Simulation summary

Q: What does r2SCAN molecular dynamics give for one impact of a neutral 35 eV Ar atom on Mo(110), with half a layer of O in threefold hollows (2×1) (incident along the normal, on a line that passes 0.97 Å from Mo 0.1 Å below the top and 1.70 Å from Mo at the top, slab at 0 K, depths below the host's highest atom, negative above it) (remark: one trajectory, not a mean)?
A: The distance from the impinging particle to its closest neighbor after 1 fs of simulation time is 3.75 angstrom, the distance from the impinging particle to its closest neighbor after 6 fs of simulation time is 3.28 angstrom, the distance from the impinging particle to its closest neighbor after 11 fs of simulation time is 2.88 angstrom, the distance from the impinging particle to its closest neighbor after 16 fs of simulation time is 2.34 angstrom, the distance from the impinging particle to its closest neighbor after 21.1 fs of simulation time is 1.80 angstrom and the distance from the impinging particle to its closest neighbor after 25.4 fs of simulation time is 1.57 angstrom.

Q: What does r2SCAN molecular dynamics give for one impact of a neutral 50 eV Ar atom on β-Si₃N₄(0001) with 6.0 NH₂ and 6.0 NH per nm², after adding 2.7 HCl per nm² (incident along the normal, on a line that passes 1.67 Å from Cl 1.9 Å above the top and 1.51 Å from H 0.5 Å above the top, slab at 0 K, depths below the host's highest atom, negative above it) (remark: one trajectory, not a mean)?
A: The distance from the impinging particle to its closest neighbor after 26.7 fs of simulation time is 2.05 angstrom, the distance from the impinging particle to its closest neighbor after 31.2 fs of simulation time is 1.98 angstrom, the distance from the impinging particle to its closest neighbor after 42.1 fs of simulation time is 1.75 angstrom, the distance from the impinging particle to its closest neighbor after 62.7 fs of simulation time is 1.84 angstrom, the distance from the impinging particle to its closest neighbor after 146.9 fs of simulation time is 2.41 angstrom and the distance from the impinging particle to its closest neighbor after 268.5 fs of simulation time is 2.37 angstrom.

Task: estimate the r2SCAN molecular dynamics result for one impact of a neutral 5 eV Cl atom on amorphous SiO₂ with free OH at a surface density of 1.4 groups/nm² (incident along the normal, aimed at a point 0.1 Å from the highest Si atom, on a line that passes 1.28 Å from O at the top and 1.96 Å from H 0.1 Å above the top, slab at 0 K, depths below the host's highest atom, negative above it) (remark: one trajectory, not a mean; a learned potential made the glass).
Answer: distance from the impinging particle to its closest neighbor after 1.3 fs of simulation time 3.34 angstrom, distance from the impinging particle to its closest neighbor after 13.3 fs of simulation time 2.76 angstrom, distance from the impinging particle to its closest neighbor after 25.3 fs of simulation time 2.21 angstrom, distance from the impinging particle to its closest neighbor after 38.8 fs of simulation time 1.95 angstrom, distance from the impinging particle to its closest neighbor after 50.8 fs of simulation time 1.91 angstrom and distance from the impinging particle to its closest neighbor after 77.8 fs of simulation time 2.28 angstrom

Task: estimate the r2SCAN molecular dynamics result for one impact of a neutral 5 eV Cl atom on adsorbate-free monoclinic HfO₂(1̄11) (incident along the normal, on a line that passes 0.80 Å from O 1.2 Å below the top and 1.59 Å from Hf 1.2 Å below the top, slab at 0 K, depths below the host's highest atom, negative above it) (remark: one trajectory, not a mean).
Answer: distance from the impinging particle to its closest neighbor after 1.3 fs of simulation time 3.73 angstrom, distance from the impinging particle to its closest neighbor after 13.1 fs of simulation time 3.24 angstrom, distance from the impinging particle to its closest neighbor after 24.7 fs of simulation time 2.79 angstrom, distance from the impinging particle to its closest neighbor after 36.2 fs of simulation time 2.42 angstrom, distance from the impinging particle to its closest neighbor after 52.1 fs of simulation time 2.10 angstrom and distance from the impinging particle to its closest neighbor after 59.9 fs of simulation time 2.08 angstrom